First-principles data

crystal	case	theory	remark	doping-induced shift of the lowest VBM-derived level [eV]	spectral weight carried by the lowest component of the split valence band maximum [%]	doping-induced shift of the second-lowest sublevel of the split valence band edge [eV]	spectral weight w of the second-lowest-lying state split from the VB edge [%]	doping-induced energy shift of the 3rd-lowest sublevel of the split valence band edge [eV]	spectral weight of level 3 (third-lowest in energy) of the split valence band edge [%]
MgZnO2 (Pmc21) with Si on 3.12% of the Zn sites (6.6×10²⁰ cm⁻³)	ordered alloy, periodic array of neutral dopants, at the undoped r2SCAN lattice, no spin-orbit coupling	TASK on r2SCAN geometries	not checked against measurements	-0.138	7	-0.060	27	0.079	55
SnO2 (space group P42/mnm) with 1.04% of the O atoms replaced by I (5.7×10²⁰ cm⁻³)	periodic array of neutral dopants, at the undoped r2SCAN lattice, site symmetry m, no spin-orbit coupling	LAK on r2SCAN geometries	not checked against measurements; another form is close in energy, and other methods may prefer it	-0.094	15	-0.049	63	0.186	14